Relaxed structures from a DFT study of a free-standing (110) film of 8 cation layers cut from polar orthorhombic (Pca21) Hf0.5Zr0.5O2; polar axis c, Hf and Zr in alternate planes, at +3% biaxial strain, bare

They can include metastable forms, forms that only their symmetry keeps from distorting, and reference structures, such as a clean host or a free molecule. Many lattices were held, and may come from another functional. Learned potentials proposed many of the starting structures, and made any amorphous part.

A film (8 Hf, 32 O and 8 Zr atoms), relaxed in r2SCAN+rVV10:
48
Lattice="5.2125 0 0 0 7.4926 0 0 0 27.5" pbc="T T F"
O 3.201 0.482 6.981
O 0.408 4.988 7.188
O 0.74 1.52 7.569
Zr 1.568 3.458 7.709
O 2.825 5.259 7.688
Hf 1.659 6.913 7.652
O 3.42 3.017 8.521
Zr 4.172 1.132 8.601
Hf 4.28 4.99 9.031
O 0.077 6.796 9.019
O 2.572 7.407 9.4
O 0.688 3.719 9.465
O 4.928 1.261 10.646
O 3.15 4.813 10.711
Zr 1.31 0.023 11.048
O 2.292 1.957 11.403
Hf 1.457 3.78 11.397
O 0.457 5.671 11.412
O 3.005 7.131 12.307
Hf 4.007 1.576 12.483
O 4.944 3.396 12.464
Zr 4.032 5.429 12.684
O 0.391 0.377 13.055
O 2.372 4.271 13.182
O 3.033 1.577 14.314
O 4.988 5.424 14.509
Hf 1.387 0.426 14.854
O 0.484 2.404 15.044
Zr 1.403 4.249 15.029
O 2.413 6.214 15.211
O 4.967 0.13 16.106
Zr 3.963 2.065 16.118
O 3.117 3.899 16.138
Hf 4.085 5.807 16.48
O 2.259 1.018 16.779
O 0.453 4.537 16.887
O 4.743 2.083 18.052
O 2.786 5.929 18.107
Zr 1.137 0.771 18.488
O 0.073 6.47 18.483
Hf 1.224 4.669 18.875
O 2.036 2.835 18.961
O 2.599 0.593 19.847
Hf 3.856 2.355 19.772
O 4.688 4.246 19.933
Zr 3.735 6.385 19.905
O 5.027 0.832 20.321
O 2.175 5.351 20.519

A film (8 Hf, 32 O and 8 Zr atoms), relaxed in r2SCAN+rVV10:
48
Lattice="5.2125 0 0 0 7.4926 0 0 0 27.5" pbc="T T F"
O 2.862 0.595 6.992
O 4.976 4.341 6.995
O 0.358 1.376 7.537
Zr 1.229 3.238 7.594
O 2.287 5.156 7.563
Hf 1.399 6.979 7.649
O 3.013 2.873 8.64
Zr 3.897 1.039 8.699
Hf 3.941 4.772 8.732
O 4.836 6.592 8.655
O 0.41 3.636 9.4
O 2.21 7.387 9.404
O 3.024 4.812 10.625
O 4.781 1.068 10.652
Zr 1.248 0.022 11.241
Hf 1.345 3.771 11.236
O 2.204 1.956 11.42
O 0.402 5.677 11.412
O 4.851 3.353 12.355
O 2.972 7.122 12.357
Hf 3.901 1.573 12.536
Zr 3.911 5.33 12.55
O 0.347 0.474 13.135
O 2.233 4.237 13.106
O 2.954 1.622 14.362
O 4.841 5.355 14.395
Hf 1.295 0.524 14.96
Zr 1.306 4.26 14.952
O 0.365 2.469 15.14
O 2.245 6.238 15.146
O 4.811 0.142 16.079
O 3.01 3.913 16.088
Zr 3.854 2.073 16.255
Hf 3.951 5.82 16.266
O 2.171 1.036 16.846
O 0.417 4.778 16.876
O 4.809 2.209 18.095
O 3.013 5.959 18.1
Zr 1.285 1.063 18.797
Hf 1.33 4.828 18.77
O 2.22 3.005 18.853
O 0.399 6.723 18.851
Hf 4.001 2.616 19.849
O 4.887 4.44 19.938
Zr 3.831 6.363 19.906
O 2.956 0.728 19.959
O 0.243 1.496 20.505
O 2.36 5.269 20.508
